First-principles data

crystal, system, functional, remark, "energy cost of removal at the easiest site found, with any ligands abstracted from the surface [eV]"
"initially bare 4H-SiC(11-20), after adsorbing 11.2 F per nm²", "removal of one surface atom as SiF3(g), 1.07 nm² cell", HSE06//r2SCAN+rVV10, "not checked against measurements; a rebuilt layer, which a real surface needn't reach; an upper bound", 3.58
"initially bare Si(111), with adatoms and rest atoms (2×2), after adsorbing 10.4 I per nm²", "removal of one surface atom as SiI4(g), 1.53 nm² cell", rev-vdW-DF2//r2SCAN+rVV10, "not checked against measurements; a rebuilt layer, which a real surface needn't reach; an upper bound", 0.94
InP(110) + 4.1 I/nm² (adsorbed on the bare surface), "removal of one surface atom as InI3(g), cell area 1.47 nm²", r2SCAN+rVV10, "not checked against measurements; a rebuilt layer, which a real surface needn't reach; an upper bound", 3.83
"initially bare GaN(10-10), after replacing 6.1 N per nm² by 3 F each", "removal of one surface atom as GaF3(g), 0.99 nm² cell", rev-vdW-DF2//r2SCAN+rVV10, "not checked against measurements; a rebuilt layer, which a real surface needn't reach; an upper bound", 1.72
"Ge(100)-(2×1), with one Cl on each dimer atom, after replacing 1.6 Cl per nm² by F", "removal of one surface atom as GeF2(g), 1.28 nm² cell", r2SCAN+rVV10, not checked against measurements; an upper bound, 2.82
GaAs(110) + 26.6 O/nm² (adsorbed on the bare surface), "removal of one surface atom as AsO(g), cell area 1.35 nm²", r2SCAN+rVV10, "not checked against measurements; a rebuilt layer, which a real surface needn't reach; an upper bound", 4.88
"Br adsorbed on clean Nb(110), coverage 13.0 nm⁻²", "removal of one surface atom as NbBr3(g), cell area 0.92 nm²", r2SCAN+rVV10, "not checked against measurements; a rebuilt layer, which a real surface needn't reach; an upper bound", 1.07
initially pristine α-Al2O3(0001) after substitution of 2 Cl for each of 2.9 O atoms per nm², "removal of one surface atom as AlCl3(g), cell area 1.37 nm²", RPBE//r2SCAN+rVV10, "not checked against measurements; a rebuilt layer, which a real surface needn't reach; an upper bound", 3.56
initially clean rutile SnO2(110) with 4.7 adsorbed HBr molecules per nm², "removal of one surface atom as SnBr4(g), cell area 1.29 nm²", RPBE//r2SCAN+rVV10, not checked against measurements; an upper bound; sensitive to the slab's thickness, 1.23
fluorinated anatase TiO2(001) (4.7 terminal F per nm²) with 4.7 HF per nm² adsorbed on it, "removal of one surface atom as H2O(g), cell area 1.28 nm²", rev-vdW-DF2//r2SCAN+rVV10, "not checked against measurements; a rebuilt layer, which a real surface needn't reach; an upper bound", 1.16
bare SrO-terminated tetragonal SrTiO3(001) after adsorption of 2.5 HBr per nm², "removal of one surface atom as H2O(g), cell area 1.21 nm²", r2SCAN+rVV10, not checked against measurements; an upper bound, 1.34
"originally adsorbate-free diamond(100) with rows of non-buckled dimers in 2×1 order, with 7.9 Cl nm⁻² added by adsorption", "removal of one surface atom as CCl2(g), cell area 1.01 nm²", rev-vdW-DF2//r2SCAN+rVV10, not checked against measurements; an upper bound; its electronic state is in doubt; r2SCAN+rVV10's magnetism here may be an artefact, 8.42
originally adsorbate-free amorphous HfO2 following an uptake of 5.0 HBr per nm², "removal of one surface atom as H2O(g), cell area 1.20 nm²", HSE06//r2SCAN+rVV10, "not checked against measurements; a rebuilt layer, which a real surface needn't reach; an upper bound; one patch of a glass that a learned potential made", 1.23
α-quartz SiO2 (0001) carrying 9.7 F/nm² and an adsorbed HF coverage of 2.8 per nm², "removal of one surface atom as H2O(g), cell area 1.44 nm²", r2SCAN+rVV10, "not checked against measurements; a rebuilt layer, which a real surface needn't reach; an upper bound", 0.73
"Si0.5Ge0.5(100) with the buckled-dimer p(2×2) reconstruction, originally bare, with an adsorbed O density of 19.6 atoms nm⁻²", "removal of one surface atom as SiO(g), cell area 1.23 nm²", RPBE//r2SCAN+rVV10, "not checked against measurements; a rebuilt layer, which a real surface needn't reach; an upper bound; one random arrangement of the alloy", 3.69
"I adsorbed on clean Ru(10-10), coverage 4.4 nm⁻²", "removal of one surface atom as RuI4(g), cell area 0.92 nm²", rev-vdW-DF2//r2SCAN+rVV10, not checked against measurements; an upper bound; r2SCAN+rVV10's magnetism here may be an artefact, 11.60